formula; symmetry; theory; result
Ge1 Nb3 Ta2; R-3m, rhombohedral; r²SCAN+SOC; density of states within about 0.2 eV of the Fermi level 0.832 states/eV per atom
Cd1 Hg1 Se1 Te1; P-6m2, hexagonal; r²SCAN+rVV10; hole mass (harmonic mean over directions) 0.229 m_e